{"formula": "polar orthorhombic (Pca21) HfO2 with Ti on 12.5% of the cation sites", "case": "clamped to the polar phase's (111) plane at -2% biaxial strain, in its own lowest orientation, one quasi-random Hf28Ti4O64 cell", "xc": "r²SCAN+rVV10", "average effective coordination number of Ti": 6.4, "d_mean(Ti), bond length [Å]": 2.019, "average effective coordination number of Hf": 6.8, "d_mean(Hf), bond length [Å]": 2.113, "average effective coordination number of O": 3.4, "d_mean(O), bond length [Å]": 2.097}
{"formula": "cubic rocksalt (B1) Al0.75Sc0.25N with magnesium and titanium substituting 8.33% and 8.33% of the cations, respectively", "case": "stress-free, one quasi-random Al28Sc12Ti4Mg4N48 cell", "xc": "r²SCAN+rVV10", "average effective coordination number of Ti": 5.8, "d_mean(Ti), bond length [Å]": 2.073, "average effective coordination number of N": 5.8, "d_mean(N), bond length [Å]": 2.091}